First-principles data

ordered In₀.₅Ga₀.₅Te (space group I4/mcm); PBEsol; formation energy: -0.19 eV per atom
Os2GaP (space group P21); MACE-MPA-0 (machine-learned potential); formation energy: -0.09 eV per atom
cubic PTO (space group Pm3̄m), starting from the Pm-3m structure; PBEsol; formation energy: -2.38 eV per atom; vs experiment: PbTiO3 (P4mm): formation enthalpy = -1195 kJ/mol (298 K)
lanthanum scandate (space group P3m1); PBEsol; formation energy: -3.44 eV per atom
Ge1 Mo1 Ni1 (space group I4mm); optB86b-vdW; formation energy: 0.02 eV per atom
B3 In2 N5 (space group R3m); PET-OMAD-S (machine-learned potential); formation energy: -0.10 eV per atom
mercury(I) chloride (space group I4/mmm); r2SCAN+rVV10 (remark: doubtful: it includes the strain energy of another functional's geometry); formation energy: -0.71 eV per atom; vs experiment: formation enthalpy = -264.9 kJ/mol for Hg2Cl2 (calomel, 298.15 K)
Na2 Nb1 O6 Ta1 (space group P4/mmm); MACE-MPA-0 (machine-learned potential); formation energy: -2.68 eV per atom
Ce2 In1 O6 Ru1 (space group P4/mmm); PBEsol (remark: doubtful); formation energy: -1.99 eV per atom
Ca1 Mg2 Pb1 (space group P4/mmm); r2SCAN; formation energy: -0.13 eV per atom
C1 Ge5 Pb2 Si4 (space group P3m1); PBE; formation energy: 0.43 eV per atom
O4 Sc2 Zn1 (space group Fd3̄m); LDA (remark: doubtful: it includes the strain energy of another functional's geometry); formation energy: -3.35 eV per atom